DFT results

HSE06 on r2SCAN geometries run on amorphous In-Ga mixed oxide with a molar In-to-Ga ratio of 1:2, O atom (bonded to 1 In and 2 Ga; 3.40 Å from the defect) at an O vacancy holding one H (charge -1; as H on metal; the missing O was bonded to 2 In and 1 Ga; nearest metals In at 1.9 Å, In at 1.9 Å, Ga at 1.9 Å, In at 3.3 Å and Ga at 3.5 Å) (remark: such values missed their lab check; a learned potential made the glass; metals trap two of the electrons, and in HSE06 such forms are almost never as stable as charge +1) finished: electric quadrupole coupling constant C_Q of the O-17 nucleus = 5.99 MHz
r2SCAN+rVV10 run on α-quartz SiO2(0001) after exchange of 1.4 O/nm² for Cl at a Cl:O ratio of 2:1, starting from the bare siloxane termination, in-plane supercell area: 1.44 nm2 (remark: a rebuilt layer, which a real surface needn't reach) finished: dbb(Si–O), mean over intact back bonds, before modification, surface Si bonded to 1 added Cl = 1.605 Å, average length of the unbroken Si–O back bonds after surface modification, for surface Si atoms with 1 added Cl attached = 1.614 Å
DFT-LDA run on wurtzite ZnO alloyed with Cd at 25% of the cation sites, (0001) layer under equibiaxial strain of +3%, one Zn36Cd12O48 special quasi-random cell, domain-wall-free polarity inversion through the h-BN-like layered structure (remark: the same calculation in r2SCAN+rVV10 missed its lab check; real films switch at far lower fields) finished: intrinsic coercive field for forward switching, from the steepest slope of the energy path = 15.6 MV/cm, ideal coercive field from the steepest point of the switching energy profile, backward = 15.7 MV/cm
ωB97M-V//ωB97X-D3(BJ) run on protonolysis reaction Ru(OH)F4(g) + H2O(g) → Ru(OH)2F3(g) + HF(g) (remark: this method missed its lab check on activation energies; spin-contaminated) finished: ΔH‡ (298 K, doublet path, vs. separated reactants) = -0.7 kJ mol⁻¹